{"formula": "Bi5Fe8Mn4Re2Si4", "sg": "Cmmm", "xc": "r²SCAN", "net moment [μB/atom]": 1.5}
{"formula": "Sb3SrTh5", "sg": "I4/mmm", "xc": "r2SCAN+rVV10", "net moment [μB/atom]": 0.0}
{"formula": "C2Hg2Ti3", "sg": "R-3m", "xc": "r²SCAN", "net moment [μB/atom]": 0.0}
{"formula": "Al2Ca3Li2Mg4N8Sr", "sg": "C2/m", "xc": "r²SCAN", "net moment [μB/atom]": 0.0}
{"formula": "K3OSb", "sg": "Cm", "xc": "r2SCAN+rVV10", "net moment [μB/atom]": 0.0}
{"formula": "Co2RhPt", "sg": "P4/mmm", "xc": "r²SCAN", "net moment [μB/atom]": 1.4}
{"formula": "HfO4Ti", "sg": "I41/amd", "xc": "r²SCAN", "net moment [μB/atom]": 0.0}
{"formula": "Nb2O10Sr5", "sg": "C2", "xc": "r²SCAN", "net moment [μB/atom]": 0.0}
{"formula": "Tm2Ru2Sn", "sg": "P4/mbm", "xc": "r²SCAN", "remark": "4f moments left out", "net moment [μB/atom]": 0.0}
{"formula": "NiPd6Bi4Te4", "sg": "P3m1", "xc": "r²SCAN", "remark": "the magnetic order is undecided", "net moment [μB/atom]": 0.0}
{"formula": "Bi2InO7Ta", "sg": "Imma", "xc": "HSE06", "net moment [μB/atom]": 0.0}
{"formula": "LaRu4Si4Y", "sg": "P4/mmm", "xc": "r²SCAN", "net moment [μB/atom]": 0.0}